{"compound": "Si: the Si(001) surface with 1 C, 1 O and 2 H added, structure 2a4c8d", "method": "PBEsol", "total energy change from the initial state [eV]": -3.44}